DD-r²SCAN gives C on O's site next to W on Hf's site in monoclinic HfO2 (P21/c) (in its lowest form at each charge) (remark: its two charges lie on unlike sites or axes; not checked against measurements) a (0/-1) CTL above the VBM of 4.64 eV, a pressure derivative of the (0/-1) level position above the valence-band maximum of 31 meV/GPa and a pressure coefficient of the energy separation from the (0/-1) level up to the CBM of -23 meV/GPa.
r²SCAN with semicore states gives an O atom (bonded to 3 In and 1 Ga at 1.96 to 2.25 Å) in amorphous InGaO_x (In/Ga = 2/1) (defect-free, quenched sample 5) (remark: such values missed their lab check; a learned potential made the glass) a ¹⁷O NMR quadrupolar coupling parameter C_Q of -2.13 MHz.
r²SCAN ΔSCF predicts that an In atom (neighbours O at 2.10, 2.13, 2.21, 2.24, 2.26 and 2.28 Å; nearest metal In at 3.12 Å) in amorphous InGaO_x (In/Ga = 3/1) (defect-free, quenched sample 5) (remark: not checked against measurements; a learned potential made the glass) has an In 3d binding energy relative to the average for indium in the defect-free film of 0.06 eV.
HISS predicts that interstitial O near the interface of SiO2 on 4H-SiC(11-20) (1.0 Å into the amorphous SiO2 from interface 2, bonded to 2 Si at charge +2, bonded to 2 Si at charge -2) (remark: one site in one model; includes a wider rearrangement of the stack; its rebonding leaves an atom further out short of a bond; the defect moves or rebonds away from this site; its depth differs with its charge; the same calculation in HSE06 missed its lab check) has an effective electron correlation energy, U_eff, of the defect in charge state 0 of 1.27 eV.
HISS gives an O-vacancy defect with NH added, near the a-SiO2/a-InGaZnO4 heterointerface (2.2 Å into the amorphous InGaZnO4 from interface 1) (remark: one site in one model; a lower structure may be missing; includes a wider rearrangement of the stack; not checked against measurements) a binding energy of NH at the defect relative to a free NH radical (positive if bound), same charge +2 before and after of 2.32 eV.
hybrid DFT (HSE06) predicts that an N dangling bond (backed by two Si) near the interface of Si3N4 on the polar faces of GaN (2.4 Å into the amorphous Si3N4 from interface 2, the N face, (000-1), of GaN against Si3N4, total charge +1, reaction: N-H + H on an anion → bare N + H2) (remark: one path at one site in one model; the atom ends bonded to another, not bare; HSE06 and r2SCAN have different tops; not checked against measurements) has a backward barrier of 1.04 eV.
RPBE at r²SCAN's lattice predicts that an oxygen–oxygen defect pair (O_P–O_P) in zincblende InP (F-43m) (charge 0, C2v symmetry, local vibrational mode: the highest of 5, shared by the defect's O and O) has a harmonic mode frequency ω (64-site supercell, Brillouin zone sampled at one point) of 389 cm^-1.
DFT (r2SCAN) gives a nitrogen–aluminum defect pair (N_O–Al_Sc) in cubic Sc2O3 (charge +4, C1 symmetry, local vibrational mode: the 2nd highest of 6 found about its light atoms, an asymmetric O-N-O stretch) (remark: its lab check passed, but had no case like this) a change in harmonic vibrational frequency on ¹⁵N labelling of the ¹⁴N atom of the defect of -21.1 cm^-1.
HISS predicts that a substitutional chlorine impurity at the oxygen site (Cl_O) in copper oxide Cu2O (Pn-3m) (net spin 1 μB at charge 0 and 0 μB at charge -1, in a metastable form at charge -1) (remark: it has rearranged away from the named sites; one charge is never the lowest (negative U); such values missed their lab check) has a free-to-bound emission linewidth at 0 K (electron capture in charge state 0) of 0.19 eV and an emission FWHM at 0 K for hole capture in charge state -1 of 0.18 eV.
PBEsol on r²SCAN+rVV10 geometries predicts that a shorted capacitor of wurtzite Al0.67Sc0.33N (0001) between Ti-ended TiN(111) electrodes (8 cation planes thick, ordered alloy with zigzag chains of the rarer cation, rock-salt TiN strained to fit the film, abrupt single-domain model, with 1/3 N removed and 1/3 O added for each outermost cation at its top interface, polarized toward the top interface) (remark: not checked against measurements; the electrode is strained by up to 5.6%; includes any change in the interface's reconstruction) has an uncorrected N-exchange energy of the interface with respect to the stoichiometric interface, N2 and O2 at 0 K of -3.04 eV per N replaced.
TASK on r²SCAN geometries gives bulk GaAs (F-43m) in which 1.56% of the gallium sites are occupied by calcium (impurity density 3.4×10²⁰ cm⁻³) (periodic array of neutral dopants, at the undoped r2SCAN lattice, no spin-orbit coupling) (remark: the same calculation in HSE06 missed its lab check) a Moss–Burstein shift from rigid-band doping of the pure host to the same hole concentration of 0.284 eV, a rigid-band optical mass of the undoped host at the same hole density of 0.385 m0 and an unscreened Drude plasma frequency of the pure host with equivalent rigid-band hole doping of 1.11 eV.
r²SCAN on HSE06 geometries gives Tc on Ga's site in β-Ga2O3 (C2/m) (charge +1, spin 3/2, on the Ga site with 6 O at a mean 2.00 Å, about Cs symmetry, nucleus: Ga with 4 O at 1.82 to 1.86 Å, 3.38 Å from the atom with the most spin, mean of 2 alike, the lower in isotropic coupling's size of 2 such) a ⁶⁹Ga quadrupole coupling constant of -20.2 MHz and a spin density integrated over the atom's Voronoi cell of 0.005 electrons.